Simulation summary

Formula & Symmetry & Functional & Elastic constant C44 [GPa] & Poisson's ratio (Hill average) & Longitudinal speed of sound in a polycrystal [km/s] & Transverse speed of sound in a polycrystal [km/s] & Elastic Debye temperature [K] \\
\hline
BiCuO$_2$ & No. 194 & PET-OMat-S+D3(BJ) (machine-learned potential) & 7.38 & 0.416 & 4.247 & 1.614 & 211.0 \\
La$_2$Si$_2$Te & No. 166 & PET-OMat-S (machine-learned potential) & 49.90 & 0.278 & 4.266 & 2.366 & 263.7 \\